| compound | symmetry | system | functional | remark | result |
|---|---|---|---|---|---|
| K3Ta(O2)4 | I-42m | - | r2SCAN | - | maximum thickness-extensional electromechanical coupling k_t² 2.9 %; piezoelectric coefficient e$_{33}$ along the direction of its maximum 0.38 C m⁻²; largest thin-film transverse piezoelectric coefficient e31,f 0.85 C m⁻²; d$_h$ 0.0 pC/N |
| tetragonal Al$_2$Mn | I4/mmm | - | r2SCAN | - | largest atomic magnetic moment 3.00 μ_B; μ$_{0M}$ 0.79 T; magnitude of the spin polarization at the Fermi level 16 %; energy of the lowest non-ferromagnetic order relative to the ferromagnetic state 84 meV per magnetic atom |
| rhombohedral B$_4$InTi$_3$ | R$\bar{3}$m | - | r2SCAN | - | enthalpy of formation -0.9 eV per atom |
| KNb2O5 | I41/amd | - | r2SCAN | - | calculated density 5.07 g/cm³; decomposition energy (negative if stable) 39 meV atom⁻¹; crystal binding energy relative to isolated atoms 6.23 eV per atom; DOS at E$_F$ 0.13 per eV per atom |
| IrAlSi | F-43m | wavelength: 633, thickness: 10 | PBEsol | - | average C$_{abs}$/V of a small sphere in water (λ = 400–700 nm) 26.9 μm² per μm³; average C$_{abs}$/V of a small sphere in water (λ = 700–1350 nm) 3.6 μm² per μm³; avg. imaginary dielectric constant from band-to-band transitions (800–2500 nm) 18.3 |
| cubic Al$_3$Ge$_3$IO$_{12}$Tl$_4$ | P$\bar{4}$3n | - | r2SCAN | - | calculated density 5.26 g/cm³; decomposition energy (negative if stable) 31 meV atom⁻¹; crystal binding energy relative to isolated atoms 4.88 eV per atom |
| rhombohedral F$_6$SiSr | R$\bar{3}$m | - | r2SCAN+rVV10 | without LO-TO splitting | top zone-centre optical mode 732 cm^-1 |
| trigonal Gd$_2$I$_4$S$_2$Sn | P$\bar{3}$m1 | - | r2SCAN+rVV10 | - | calculated density 5.30 g/cm³; decomposition energy (negative if stable) 1 meV atom⁻¹; crystal binding energy relative to isolated atoms 4.20 eV per atom |